Relaxed structures from a DFT study of a neutral Sn atom on Si's site in clean Si(001)-2×1, strained by −3.0% in its plane

They can include metastable forms and reference structures, such as a clean host or a free molecule. Learned potentials proposed many of the starting structures, and made any amorphous part.

A slab (H32Si223Sn), relaxed in r2SCAN+rVV10 with the first 64 atoms held:
256
Lattice="14.9135 0 0 0 14.9135 0 0 0 32.5" pbc="T T F"
H 1.111 1.864 6
H 2.618 1.864 6
H 4.839 1.864 6
H 6.346 1.864 6
H 8.568 1.864 6
H 10.074 1.864 6
H 12.296 1.864 6
H 13.803 1.864 6
H 1.111 5.593 6
H 2.618 5.593 6
H 4.839 5.593 6
H 6.346 5.593 6
H 8.568 5.593 6
H 10.074 5.593 6
H 12.296 5.593 6
H 13.803 5.593 6
H 1.111 9.321 6
H 2.618 9.321 6
H 4.839 9.321 6
H 6.346 9.321 6
H 8.568 9.321 6
H 10.074 9.321 6
H 12.296 9.321 6
H 13.803 9.321 6
H 1.111 13.049 6
H 2.618 13.049 6
H 4.839 13.049 6
H 6.346 13.049 6
H 8.568 13.049 6
H 10.074 13.049 6
H 12.296 13.049 6
H 13.803 13.049 6
Si 0 1.864 6.993
Si 3.728 1.864 6.993
Si 7.457 1.864 6.993
Si 11.185 1.864 6.993
Si 0 5.593 6.993
Si 3.728 5.593 6.993
Si 7.457 5.593 6.993
Si 11.185 5.593 6.993
Si 0 9.321 6.993
Si 3.728 9.321 6.993
Si 7.457 9.321 6.993
Si 11.185 9.321 6.993
Si 0 13.049 6.993
Si 3.728 13.049 6.993
Si 7.457 13.049 6.993
Si 11.185 13.049 6.993
Si 0 0 8.38
Si 3.728 0 8.38
Si 7.457 0 8.38
Si 11.185 0 8.38
Si 0 3.728 8.38
Si 3.728 3.728 8.38
Si 7.457 3.728 8.38
Si 11.185 3.728 8.38
Si 0 7.457 8.38
Si 3.728 7.457 8.38
Si 7.457 7.457 8.38
Si 11.185 7.457 8.38
Si 0 11.185 8.38
Si 3.728 11.185 8.38
Si 7.457 11.185 8.38
Si 11.185 11.185 8.38
Si 1.865 0 9.764
Si 5.593 0 9.771
Si 9.321 0 9.764
Si 13.049 0 9.771
Si 1.864 3.729 9.764
Si 5.593 3.729 9.771
Si 9.321 3.729 9.764
Si 13.049 3.728 9.772
Si 1.865 7.456 9.764
Si 5.593 7.456 9.771
Si 9.321 7.457 9.764
Si 13.049 7.456 9.772
Si 1.864 11.186 9.765
Si 5.593 11.185 9.771
Si 9.321 11.185 9.764
Si 13.049 11.185 9.771
Si 1.865 1.865 11.148
Si 9.321 1.864 11.149
Si 9.32 5.593 11.149
Si 1.865 9.321 11.149
Si 9.321 9.321 11.149
Si 9.32 13.049 11.149
Si 5.594 1.864 11.162
Si 13.049 1.864 11.163
Si 1.864 5.593 11.151
Si 5.593 5.592 11.164
Si 13.049 5.592 11.164
Si 5.593 9.321 11.162
Si 13.049 9.321 11.163
Si 1.865 13.05 11.152
Si 5.592 13.049 11.163
Si 13.048 13.049 11.162
Si 0.009 1.864 12.543
Si 3.722 1.865 12.543
Si 7.465 1.864 12.545
Si 11.177 1.865 12.545
Si 0.007 5.592 12.547
Si 3.721 5.593 12.547
Si 7.465 5.591 12.546
Si 11.176 5.593 12.546
Si 0.009 9.321 12.544
Si 3.722 9.321 12.544
Si 7.465 9.32 12.545
Si 11.177 9.322 12.546
Si 0.006 13.049 12.545
Si 3.722 13.05 12.548
Si 7.464 13.048 12.546
Si 11.175 13.051 12.545
Si 0.009 0.001 13.932
Si 3.715 0.003 13.935
Si 7.466 0 13.934
Si 11.165 0.001 13.935
Si 0.017 3.726 13.935
Si 3.72 3.727 13.935
Si 7.475 3.727 13.936
Si 11.174 3.729 13.935
Si 0.009 7.458 13.934
Si 3.712 7.458 13.935
Si 7.466 7.456 13.935
Si 11.166 7.457 13.935
Si 0.017 11.184 13.934
Si 3.722 11.183 13.935
Si 7.475 11.184 13.936
Si 11.174 11.187 13.934
Si 5.591 0.002 15.302
Si 13.044 0.008 15.295
Si 1.87 3.724 15.349
Si 5.598 3.725 15.3
Si 13.052 3.73 15.297
Si 1.859 7.455 15.348
Si 5.589 7.456 15.299
Si 13.044 7.462 15.297
Si 1.871 11.183 15.347
Si 5.599 11.182 15.301
Si 13.053 11.189 15.295
Si 1.86 14.91 15.345
Si 9.314 0.002 15.352
Si 9.325 3.728 15.353
Si 9.314 7.457 15.352
Si 9.325 11.185 15.352
Si 1.859 1.857 16.745
Si 5.599 1.864 16.687
Si 13.038 1.869 16.681
Si 1.865 5.59 16.746
Si 5.591 5.59 16.676
Si 13.05 5.596 16.673
Si 1.86 9.32 16.747
Si 5.596 9.318 16.684
Si 13.04 9.327 16.677
Si 1.876 13.047 16.746
Si 5.596 13.048 16.677
Si 9.322 13.05 16.749
Si 13.059 13.057 16.669
Si 9.318 1.865 16.754
Si 9.319 5.593 16.752
Si 9.319 9.32 16.753
Si 3.76 1.841 18.097
Si 7.426 1.869 18.12
Si 11.212 1.873 18.116
Si 14.87 1.867 18.098
Si 3.763 5.582 18.101
Si 7.416 5.587 18.104
Si 11.225 5.601 18.098
Si 14.878 5.595 18.097
Si 3.761 9.312 18.098
Si 7.424 9.317 18.115
Si 11.215 9.324 18.111
Si 14.869 9.329 18.096
Si 3.773 13.04 18.108
Si 7.421 13.046 18.105
Si 11.231 13.063 18.088
Si 14.889 13.054 18.093
Si 11.269 0 19.496
Si 14.889 0.002 19.483
Si 3.748 3.705 19.476
Si 7.38 3.737 19.514
Si 11.204 3.749 19.498
Si 14.822 3.731 19.487
Si 3.796 7.448 19.488
Si 7.423 7.444 19.498
Si 11.258 7.456 19.501
Si 14.864 7.463 19.48
Si 3.774 11.171 19.493
Si 7.383 11.186 19.502
Si 11.229 11.207 19.477
Si 14.846 11.194 19.485
Si 3.821 14.9 19.505
Si 7.429 14.908 19.497
Si 1.895 0 20.771
Si 9.351 0.012 20.779
Si 1.828 3.715 20.761
Si 9.295 3.798 20.806
Si 1.869 7.462 20.758
Si 9.342 7.462 20.787
Si 1.85 11.179 20.768
Si 9.314 11.23 20.763
Si 13.092 0.001 20.978
Si 5.54 3.685 20.976
Si 13.011 3.743 20.983
Si 5.61 7.45 20.977
Si 13.074 7.457 20.99
Si 5.57 11.158 20.999
Si 13.03 11.204 20.969
Si 5.637 14.896 21.004
Si 1.874 1.862 22.148
Si 9.338 1.899 22.109
Si 1.788 5.59 22.107
Si 1.875 9.317 22.142
Si 9.349 9.356 22.097
Si 1.873 13.045 22.133
Si 9.318 5.645 22.225
Si 9.323 13.072 22.178
Si 5.609 1.844 22.437
Si 13.066 1.87 22.389
Si 5.447 5.566 22.351
Si 13.021 5.597 22.429
Si 5.608 9.289 22.429
Si 13.07 9.344 22.384
Si 5.605 13.021 22.425
Si 13.058 13.056 22.41
Si 3.646 1.727 23.722
Si 11.108 1.785 23.656
Si 7.607 1.855 23.678
Si 0.093 1.98 23.702
Si 0.059 5.473 23.699
Si 3.534 5.696 23.659
Si 3.644 9.174 23.712
Si 11.116 9.259 23.655
Si 0.097 9.444 23.696
Si 7.611 9.37 23.654
Si 0.104 12.931 23.693
Si 3.639 13.144 23.698
Si 11.117 13.204 23.727
Si 11.101 5.748 23.766
Si 7.538 12.823 23.752
Sn 7.362 5.333 24.026
Si 0.999 -0.001 24.446
Si 2.699 3.699 24.44
Si 0.977 7.453 24.44
Si 2.738 11.16 24.446
Si 10.198 11.222 24.442
Si 8.492 14.782 24.415
Si 10.218 3.735 24.491
Si 8.556 7.469 24.556
Si 10.676 0.052 25.232
Si 0.505 3.727 25.239
Si 3.175 7.423 25.235
Si 0.539 11.186 25.234
Si 3.197 14.887 25.24
Si 10.774 7.553 25.264
Si 8.007 11.079 25.254
Si 8.12 3.35 25.473

A slab (H32Si223Sn), relaxed in r2SCAN+rVV10 with the first 64 atoms held:
256
Lattice="14.9135 0 0 0 14.9135 0 0 0 32.5" pbc="T T F"
H 1.111 1.864 6
H 2.618 1.864 6
H 4.839 1.864 6
H 6.346 1.864 6
H 8.568 1.864 6
H 10.074 1.864 6
H 12.296 1.864 6
H 13.803 1.864 6
H 1.111 5.593 6
H 2.618 5.593 6
H 4.839 5.593 6
H 6.346 5.593 6
H 8.568 5.593 6
H 10.074 5.593 6
H 12.296 5.593 6
H 13.803 5.593 6
H 1.111 9.321 6
H 2.618 9.321 6
H 4.839 9.321 6
H 6.346 9.321 6
H 8.568 9.321 6
H 10.074 9.321 6
H 12.296 9.321 6
H 13.803 9.321 6
H 1.111 13.049 6
H 2.618 13.049 6
H 4.839 13.049 6
H 6.346 13.049 6
H 8.568 13.049 6
H 10.074 13.049 6
H 12.296 13.049 6
H 13.803 13.049 6
Si 0 1.864 6.993
Si 3.728 1.864 6.993
Si 7.457 1.864 6.993
Si 11.185 1.864 6.993
Si 0 5.593 6.993
Si 3.728 5.593 6.993
Si 7.457 5.593 6.993
Si 11.185 5.593 6.993
Si 0 9.321 6.993
Si 3.728 9.321 6.993
Si 7.457 9.321 6.993
Si 11.185 9.321 6.993
Si 0 13.049 6.993
Si 3.728 13.049 6.993
Si 7.457 13.049 6.993
Si 11.185 13.049 6.993
Si 0 0 8.38
Si 3.728 0 8.38
Si 7.457 0 8.38
Si 11.185 0 8.38
Si 0 3.728 8.38
Si 3.728 3.728 8.38
Si 7.457 3.728 8.38
Si 11.185 3.728 8.38
Si 0 7.457 8.38
Si 3.728 7.457 8.38
Si 7.457 7.457 8.38
Si 11.185 7.457 8.38
Si 0 11.185 8.38
Si 3.728 11.185 8.38
Si 7.457 11.185 8.38
Si 11.185 11.185 8.38
Si 1.864 0 9.765
Si 5.593 0 9.772
Si 9.321 0 9.764
Si 13.049 0 9.771
Si 1.864 3.729 9.764
Si 5.593 3.729 9.771
Si 9.321 3.729 9.764
Si 13.049 3.728 9.772
Si 1.864 7.456 9.764
Si 5.593 7.457 9.771
Si 9.321 7.457 9.764
Si 13.05 7.457 9.772
Si 1.864 11.186 9.765
Si 5.593 11.185 9.771
Si 9.321 11.185 9.764
Si 13.049 11.185 9.771
Si 1.865 1.864 11.149
Si 9.322 1.864 11.149
Si 9.321 5.593 11.149
Si 1.865 9.321 11.149
Si 9.321 9.321 11.149
Si 9.32 13.049 11.149
Si 5.594 1.864 11.162
Si 13.05 1.864 11.164
Si 1.864 5.593 11.15
Si 5.593 5.593 11.163
Si 13.049 5.593 11.164
Si 5.593 9.321 11.162
Si 13.049 9.321 11.163
Si 1.863 13.049 11.151
Si 5.592 13.049 11.163
Si 13.048 13.049 11.162
Si 0.009 1.865 12.546
Si 3.722 1.864 12.544
Si 7.465 1.864 12.545
Si 11.177 1.865 12.546
Si 0.007 5.593 12.547
Si 3.721 5.593 12.545
Si 7.465 5.592 12.546
Si 11.177 5.593 12.546
Si 0.009 9.32 12.544
Si 3.721 9.321 12.544
Si 7.465 9.32 12.545
Si 11.177 9.321 12.545
Si 0.005 13.049 12.545
Si 3.721 13.05 12.546
Si 7.464 13.049 12.546
Si 11.175 13.05 12.544
Si 0.01 0 13.934
Si 3.715 0.002 13.935
Si 7.468 0 13.934
Si 11.167 0 13.934
Si 0.016 3.728 13.937
Si 3.719 3.728 13.933
Si 7.476 3.728 13.935
Si 11.175 3.729 13.935
Si 0.009 7.458 13.936
Si 3.712 7.458 13.935
Si 7.467 7.456 13.935
Si 11.167 7.457 13.936
Si 0.014 11.184 13.934
Si 3.719 11.184 13.934
Si 7.474 11.184 13.935
Si 11.173 11.186 13.933
Si 5.592 0.001 15.301
Si 13.045 0.004 15.296
Si 1.87 3.728 15.349
Si 5.597 3.727 15.296
Si 13.052 3.73 15.3
Si 1.861 7.457 15.349
Si 5.589 7.457 15.299
Si 13.044 7.458 15.299
Si 1.867 11.186 15.347
Si 5.597 11.183 15.298
Si 13.05 11.183 15.297
Si 1.862 14.91 15.347
Si 9.316 0 15.351
Si 9.326 3.729 15.351
Si 9.316 7.457 15.352
Si 9.325 11.184 15.351
Si 1.861 1.861 16.744
Si 5.597 1.867 16.681
Si 13.042 1.867 16.681
Si 1.865 5.593 16.748
Si 5.593 5.59 16.676
Si 13.048 5.595 16.679
Si 1.856 9.323 16.747
Si 5.592 9.32 16.681
Si 13.034 9.321 16.681
Si 1.876 13.047 16.749
Si 5.598 13.047 16.677
Si 9.323 13.049 16.749
Si 13.06 13.051 16.669
Si 9.325 1.865 16.751
Si 9.323 5.593 16.752
Si 9.318 9.321 16.752
Si 3.762 1.852 18.095
Si 7.427 1.868 18.107
Si 11.218 1.873 18.115
Si 14.874 1.866 18.098
Si 3.766 5.592 18.102
Si 7.42 5.59 18.102
Si 11.222 5.597 18.109
Si 14.878 5.592 18.101
Si 3.758 9.326 18.097
Si 7.419 9.322 18.109
Si 11.209 9.312 18.118
Si 14.866 9.324 18.098
Si 3.777 13.042 18.109
Si 7.423 13.044 18.104
Si 11.232 13.054 18.09
Si 14.889 13.052 18.096
Si 14.889 0.002 19.485
Si 3.749 3.717 19.478
Si 7.394 3.733 19.502
Si 11.212 3.742 19.506
Si 14.823 3.727 19.489
Si 11.236 7.448 19.519
Si 3.786 7.463 19.483
Si 7.418 7.453 19.491
Si 14.851 7.46 19.483
Si 3.784 11.179 19.503
Si 7.388 11.184 19.505
Si 11.232 11.196 19.481
Si 14.851 11.19 19.486
Si 3.818 14.908 19.497
Si 7.431 14.911 19.487
Si 11.277 14.909 19.488
Si 1.897 -0.001 20.769
Si 1.829 3.718 20.764
Si 9.296 3.766 20.81
Si 9.314 7.439 20.81
Si 1.86 7.463 20.755
Si 1.855 11.182 20.77
Si 9.317 11.204 20.768
Si 9.355 14.91 20.761
Si 13.093 0.003 20.981
Si 5.558 3.705 20.961
Si 13.021 3.736 20.995
Si 13.061 7.447 20.999
Si 5.604 7.481 20.966
Si 5.584 11.172 21.012
Si 13.037 11.194 20.971
Si 5.637 14.903 20.989
Si 1.883 1.86 22.145
Si 9.428 1.864 22.112
Si 1.778 5.595 22.11
Si 1.878 9.316 22.138
Si 9.351 9.34 22.126
Si 1.881 13.048 22.136
Si 9.335 5.604 22.232
Si 9.34 13.06 22.157
Si 5.434 5.591 22.321
Si 5.596 1.862 22.409
Si 13.062 1.861 22.407
Si 12.998 5.591 22.442
Si 5.623 9.303 22.448
Si 13.072 9.335 22.39
Si 5.617 13.047 22.431
Si 13.07 13.05 22.402
Si 7.604 1.792 23.629
Si 3.534 5.714 23.648
Si 3.652 1.735 23.72
Si 11.125 1.853 23.717
Si 0.101 1.978 23.698
Si 0.047 5.47 23.703
Si 3.645 9.184 23.707
Si 11.131 9.228 23.686
Si 0.104 9.438 23.694
Si 7.614 9.451 23.706
Si 0.11 12.93 23.696
Si 7.569 12.901 23.738
Si 3.649 13.157 23.703
Si 11.128 13.176 23.708
Si 11.066 5.599 23.784
Sn 7.309 5.554 24.051
Si 1.004 0 24.449
Si 2.713 3.713 24.432
Si 0.979 7.444 24.441
Si 2.746 11.172 24.446
Si 8.608 14.816 24.438
Si 10.212 11.201 24.454
Si 8.751 3.555 24.577
Si 8.664 7.595 24.575
Si 10.784 0.042 25.223
Si 0.522 3.725 25.232
Si 10.941 3.688 25.218
Si 3.182 7.432 25.234
Si 0.547 11.182 25.232
Si 3.205 14.898 25.245
Si 10.863 7.472 25.25
Si 8.016 11.175 25.267
